First-principles data

o-ZrO2 (Pca2₁, polar), +3% biaxial strain relative to the polar phase's (101) plane, lowest-energy orientation for this phase | r2SCAN (remark: not checked against measurements) | energy relative to the polar orthorhombic Pca2_1 film 0.0 meV per formula unit
antipolar orthorhombic (Pbca) HfO2 doped with 6.25 cat.% Y, charge-compensated by oxygen vacancies on 1.56% of the O sites, on a (001) polar-phase template at +2% epitaxial strain, in its own energetically favored orientation, one Hf30Y2O63 quasirandom configuration | r2SCAN (remark: not checked against measurements) | energy relative to the polar orthorhombic Pca2_1 film -18.4 meV per formula unit
t-Hf0.5Zr0.5O2:Zn (P42/nmc) with 3.12% Zn on the cation sublattice and 1.56% charge-compensating V_O on the O sublattice, on a (111) polar-phase template at -2% epitaxial strain, in its own energetically favored orientation, one Zr16Hf15ZnO63 quasirandom configuration | LDA (remark: the same calculation in r2SCAN+rVV10 missed its lab check; the tetragonal cell is distorted, and is tetragonal only on average) | energy relative to the polar orthorhombic Pca2_1 film 3.6 meV per formula unit
Sn-doped t-HfO2 (P42/nmc, 6.25% Sn on cation sites), on a (111) polar-phase template at -2% epitaxial strain, in its own energetically favored orientation, one Hf30Sn2O64 quasirandom configuration | PBEsol (remark: the same calculation in r2SCAN+rVV10 missed its lab check; the tetragonal cell is distorted, and is tetragonal only on average) | energy relative to the polar orthorhombic Pca2_1 film 21.6 meV per formula unit
non-polar orthorhombic (Pbcn) HfO2 with Be on 3.12% of the cation sites and compensating vacancies on 1.56% of the O sites, clamped to the polar phase's (001) plane at -2% biaxial strain, in its own lowest orientation, one quasi-random Hf31BeO63 cell | HSE06 on r2SCAN+rVV10 geometries (remark: not checked against measurements) | energy relative to the polar orthorhombic Pca2_1 film -41.4 meV per formula unit
O-deficient, Ca-doped monoclinic Hf0.5Zr0.5O2 (P21/c), 6.25% of cation sites holding Ca and 3.12% of O sites empty for charge neutrality, on a (111) polar-phase template at +2% epitaxial strain, in its own energetically favored orientation, one Hf15Zr15Ca2O62 quasirandom configuration | r2SCAN (remark: not checked against measurements) | energy relative to the polar orthorhombic Pca2_1 film -6.7 meV per formula unit
antipolar orthorhombic (Pbca) Hf0.5Zr0.5O2 co-doped with 6.25 cat.% Y and 6.25 cat.% Ta, on a (001) polar-phase template at 0% epitaxial strain, in its own energetically favored orientation, one Hf14Zr14Y2Ta2O64 quasirandom configuration | LDA (remark: not checked against measurements) | energy relative to the polar orthorhombic Pca2_1 film -15.1 meV per formula unit
O-deficient, Mg-doped monoclinic Hf0.5Zr0.5O2 (P21/c), 6.25% of cation sites holding Mg and 3.12% of O sites empty for charge neutrality, on a (001) polar-phase template at -2% epitaxial strain, in its own energetically favored orientation, one Hf15Zr15Mg2O62 quasirandom configuration | r2SCAN (remark: not checked against measurements) | energy relative to the polar orthorhombic Pca2_1 film -44.1 meV per formula unit
antipolar orthorhombic (Pbca) ZrO2 with Ga on 6.25% of the cation sites and compensating vacancies on 1.56% of the O sites, clamped to the polar phase's (111) plane at +2% biaxial strain, in its own lowest orientation, one quasi-random Zr30Ga2O63 cell | LDA (remark: not checked against measurements) | energy relative to the polar orthorhombic Pca2_1 film 9.5 meV per formula unit
tetragonal (P42/nmc) ZrO2 with Gd on 12.5% of the cation sites and compensating vacancies on 3.12% of the O sites, clamped to the polar phase's (111) plane at 0% biaxial strain, in its own lowest orientation, one quasi-random Zr28Gd4O62 cell | HSE06 on r2SCAN+rVV10 geometries (remark: the same calculation in r2SCAN+rVV10 missed its lab check; a more distorted form of the stress-free polar phase is lower; the tetragonal cell is distorted, and is tetragonal only on average) | energy relative to the polar orthorhombic Pca2_1 film -41.0 meV per formula unit
In-substituted polar orthorhombic ZrO2 with In on 6.25% of cation sites and 1.56% of the O sites vacant to compensate it, on a (111) polar-phase template at -2% epitaxial strain, in its own energetically favored orientation, one Zr30In2O63 quasirandom configuration | LDA (remark: not checked against measurements) | energy relative to the polar orthorhombic Pca2_1 film -0.2 meV per formula unit
tetragonal P42/nmc Hf0.5Zr0.5O2 with Al and Ta substituting 6.25% and 6.25% of the cations, respectively, on a (001) polar-phase template at 0% epitaxial strain, in its own energetically favored orientation, one Hf14Zr14Al2Ta2O64 quasirandom configuration | r2SCAN+rVV10 (remark: this method missed its lab check; the tetragonal cell is distorted, and is tetragonal only on average) | energy relative to the polar orthorhombic Pca2_1 film 20.1 meV per formula unit
polar orthorhombic Hf0.5Zr0.5O2 (Pca2₁) with N on 3.12% of anion sites, charge-compensated by vacancies on 1.56% of O sites, on a (111) polar-phase template at -2% epitaxial strain, in its own energetically favored orientation, one Hf16Zr16O61N2 quasirandom configuration | PBEsol (remark: not checked against measurements) | energy relative to the polar orthorhombic Pca2_1 film -0.1 meV per formula unit
Ba-substituted polar orthorhombic Hf0.5Zr0.5O2 with Ba on 3.12% of cation sites and 1.56% of the O sites vacant to compensate it, on a (111) polar-phase template at +3% epitaxial strain, in its own energetically favored orientation, one Zr16Hf15BaO63 quasirandom configuration | PBEsol (remark: not checked against measurements) | energy relative to the polar orthorhombic Pca2_1 film 0.0 meV per formula unit
t-HfO2:Ca (P42/nmc) with 6.25% Ca on the cation sublattice and 3.12% charge-compensating V_O on the O sublattice, on a (001) polar-phase template at 0% epitaxial strain, in its own energetically favored orientation, one Hf30Ca2O62 quasirandom configuration | HSE06 on r2SCAN+rVV10 geometries (remark: the same calculation in r2SCAN+rVV10 missed its lab check; the tetragonal cell is distorted, and is tetragonal only on average) | energy relative to the polar orthorhombic Pca2_1 film -0.2 meV per formula unit
monoclinic HfO2 (P21/c) alloyed with Ti at 6.25% of the metal sites, on a (001) polar-phase template at 0% epitaxial strain, in its own energetically favored orientation, one Hf30Ti2O64 quasirandom configuration | LDA (remark: not checked against measurements) | energy relative to the polar orthorhombic Pca2_1 film -48.7 meV per formula unit